Simulation summary

NaCuPd2F8 (P-1); r²SCAN; mh* at 8° from [111] 9.1 m_e; mh* at 14° from [11−1] 38 m_e
MgHfPd2Bi2 (I-42d); r²SCAN; density of electronic states at εF 0.024 per eV per atom
PtInTe (Pca2_1); r²SCAN; interband ε2 at 3 eV 20; interband ε2 at 5 eV 7.7
Ag2Zn2Ga3 (C2/m); r²SCAN; reflectance (λ = 450 nm) 76 %; reflectance (λ = 550 nm) 78 %; reflectance (λ = 633 nm) 80 %; reflectance (λ = 650 nm) 80 %
CaAlGe (P6_3/mmc); r²SCAN; interband ε2 at 3 eV 17; interband ε2 at 5 eV 6.6
YU3P4 (Cmmm); r²SCAN; average net Bader charge per Y atom 1.80 e; average net Bader charge per U atom 1.68 e; average net Bader charge per P atom -1.71 e
U2Ir2In (P4/mbm); r²SCAN; distance between the nearest uranium and iridium atoms 2.78 Å; distance between the nearest iridium and indium atoms 2.97 Å
MgHf(SO4)3 (R3c); r²SCAN; E_coh with spin-orbit coupling 5.08 eV per atom
Cu7As (Pmmn); r2SCAN+rVV10; Cu 3d electron count per atom (filled states) 9.8; band center ε_3d − EF of occupied Cu states -3.11 eV; As 4s electron count per atom (filled states) 1.8; band center ε_4s − EF of occupied As states -10.83 eV; As 4p electron count per atom (filled states) 3.6; band center ε_4p − EF of occupied As states -3.93 eV
Tl3Pu3TiS8 (R-3m); r2SCAN+rVV10 shifted to the HSE06 gap; ordinary refractive index at 589 nm 3.34; refractive index along the c axis at 589 nm 2.89
Hf8Pd3Ag (P4/mmm); r²SCAN; λ at the reflectance dip 420 nm; reflectivity at the dip wavelength 51 %
Na14Mg2O9 (P-3); r²SCAN; average net Bader charge per Na atom 0.83 e; average net Bader charge per Mg atom 1.70 e; average net Bader charge per O atom -1.66 e
Ni3Pt4Cu (Pmma); r²SCAN; total magnetic moment per atom 0.5 μB/atom
HfPdAl2 (P4/mmm); r²SCAN; bare Drude plasma energy 4.91 eV; lowest unscreened intraband plasma energy over electric-field directions 4.78 eV; lowest plasmon energy 17.62 eV; plasmonic quality factor −ε1/ε2 at 633 nm 0.18; solar-weighted absorptance of an optically thick sample 42 %; VLT (10 nm film) 26 %
Zr2Cu2P3 (C2/m); r²SCAN; real permittivity ε′ at 633 nm 6.5; Im(ε) at 633 nm 18
InUCl6 (R-3); r2SCAN+U; effective mass of electrons 26.00 m_e